orthorhombic CaHf₂GeO₇ (Cmcm) | HSEsol | net magnetic moment: 0.0 μB per atom
tetragonal Ca₄SiTe₂ (I4̄2d) | r2SCAN meta-GGA | net magnetic moment: 0.0 μB per atom
cubic Co₃NiRh₄Ga₈ (Pm3̄m) | r2SCAN meta-GGA | net magnetic moment: 0.1 μB per atom
KBaBiWO6 (R3) | r2SCAN meta-GGA | net magnetic moment: 0.0 μB per atom
hexagonal Ca₁₀O(AsO₄)₆ (P6̄) | r2SCAN meta-GGA | net magnetic moment: 0.0 μB per atom
Zr2W3Re (Pmma) | r2SCAN meta-GGA | net magnetic moment: 0.0 μB per atom
orthorhombic CsTbHgSe₃ (Cmcm) | r2SCAN+rVV10 (remark: 4f moments left out) | net magnetic moment: 0.0 μB per atom
orthorhombic Cs₂TiTeS₂ (Cmcm) | r2SCAN meta-GGA | net magnetic moment: 0.0 μB per atom
LuYTe3 (R3m) | HSE06+D3 | net magnetic moment: 0.0 μB per atom
orthorhombic LiBiS₂ (Fdd2) | r2SCAN meta-GGA | net magnetic moment: 0.0 μB per atom
tetragonal Pt₄Zn₁₁Al (P4̄2m) | r2SCAN meta-GGA | net magnetic moment: 0.0 μB per atom
Mo8O23 (P2/c) | r2SCAN+U | net magnetic moment: 0.0 μB per atom
tetragonal iron(III) tantalate (FeTaO₄) (P4̄2₁m) | r2SCAN meta-GGA | net magnetic moment: 0.0 μB per atom
YAlTe3 (Cmc21) | r2SCAN+rVV10 | net magnetic moment: 0.0 μB per atom
Ni3CrO4(SeO4)2 (P-1) | r2SCAN+rVV10 | net magnetic moment: 0.0 μB per atom
Na2Ca6Mn8H3Si15BO45 (P1) | r2SCAN+U | net magnetic moment: 0.0 μB per atom